Calculated properties

crystal  symmetry  system  functional  remark  result
AlB2N2P  Cm, #8  -1.5% strain along the [001] axis, no transverse cell relaxation  PBE+D3(BJ)  without LO-TO splitting  top zone-centre optical mode 1396 1/cm
HfSi2O6  C222, #21  -  HSE06@PBE  -  calculated band gap 6.64 eV
Mg2AgCd  Fm-3m, #225  under 4 GPa pressure  PBEsol  -  atomic volume 17.9 Å³/atom
L12 Pd3Pt  Pm-3m  on the lattice of Pd3Fe  PBEsol  -  near-Fermi-level density of states (DOS, window half-width ≈ 0.2 eV) 1.781 states/eV per atom; Fermi-surface average of vF 2.977 10⁵ m/s
NbC  P-6m2, #187  -  PBE  -  near-Fermi-level density of states (DOS, window half-width ≈ 0.2 eV) 0.835 states/eV per atom; Fermi-surface average of vF 3.576 10⁵ m/s
GeS  Pnma, #62  lattice fixed to that of GeSe  LDA  -  isotropic shear modulus μ (Hill approximation) 16.04 GPa; Young's modulus (Voigt–Reuss–Hill average) 35.45 GPa; Poisson's ratio from the Hill-averaged bulk and shear moduli 0.105
Al3As2Sb  P3m1, #156  -  r²SCAN  -  atomic volume 25.0 Å³/atom
Ag2Mn2AsSb  P4mm, #99  -  PET-OMat-S (machine-learned potential)  -  isotropic shear modulus μ (Hill approximation) 13.06 GPa; Young's modulus (Voigt–Reuss–Hill average) 36.85 GPa; c11 83.78 GPa; c12 57.06 GPa; c13 61.02 GPa; c33 92.40 GPa
Ag4VO4  I-4, #82  ε_biax = +1% in the (100) plane  PBE  -  calculated band gap 0.00 eV
CoNiSi4  P4/mmm  -1% biaxial strain in the (001) plane  GFN1-xTB (tight binding)  -  wavenumber of the lowest-lying optical phonon at the Brillouin zone centre (negative if imaginary) 48.34 1/cm
δ-WN  P-6m2, #187  uniaxial strain ∥ [1-100]: +1.6%  AM05  -  near-Fermi-level density of states (DOS, window half-width ≈ 0.2 eV) 0.515 states/eV per atom; Fermi-surface average of vF 7.005 10⁵ m/s
hcp Al  P6_3/mmc, #194  ε_biax = -1% in the (0001) plane  PET-OMat-S (machine-learned potential)  -  wavenumber of the lowest-lying optical phonon at the Brillouin zone centre (negative if imaginary) 114.4 1/cm
KSr3V4O12  P2, #3  -  r²SCAN  -  net magnetic moment μ 0.15 μB/atom
SnSi5C6  P3m1, #156  under 1.5 GPa pressure  GFN1-xTB (tight binding)  without LO-TO splitting  top zone-centre optical mode 890 1/cm
elpasolite Rb2NaAlF6  Fm-3m  -  r²SCAN  doubtful  hole effective mass (harmonic mean over directions) 4.481 m₀
ZnGeO2  Cmc2_1, #36  under 1.5 GPa pressure  LDA  -  atomic volume 11.1 Å³/atom